First-principles data

monoclinic ordered In0.8Ga0.2P0.4As0.6 [C2, monoclinic], (100) slab, 4.7-Å-thick slab by HISS => calculated bandgap energy 0.00 eV
Rb2LiAlH6 [Fm-3m], potassium-on-rubidium substitution, 1/8 substitution by LDA => substitution energy -0.08 eV
Zr2AlFe7Au2 [Cmm2], close pair by GGA-PBEsol => electronic density of states near the Fermi level (within about 0.4 eV) 0.870 states/eV per atom, spin polarisation near the Fermi level -26.12 %, total spin moment m_s of the cell 24.02 μ_B, highest spin moment of any atom 2.000 μ_B, pairwise interaction energy ΔE_int (positive = repulsive) 0.256 eV
Rh4CuZn3 [I4/mmm], neutral Rh-on-Zn antisite (site 2 of 2), 32-atom cell, from the pure elements by BEEF-vdW (remark: doubtful: it includes the strain energy of another functional's geometry) => E_form 1.13 eV
Y2SnN [R-3m], (11-20) surface, 3.5 Å film by GGA-PBEsol => surface energy 1.02 J m⁻²
orthorhombic Ge3La2Rh4Sc [C222, orthorhombic], Bi_Ge (8-fold site), 1/9 substitution by HISS => electronic density of states near the Fermi level (within about 0.4 eV) 0.388 states/eV per atom
orthorhombic BiCaNa3Sb2Sr2 [Amm2, orthorhombic], (010) slab, 20.9-Å-thick slab by AM05 (remark: doubtful: it includes the strain energy of another functional's geometry) => surface energy 0.68 J m⁻²
tetragonal MoTa [P4/nmm, tetragonal], (100) slab, 4.8-Å-thick slab by vdW-DF3-opt1 (remark: doubtful: it includes the strain energy of another functional's geometry) => surface energy 3.50 J m⁻²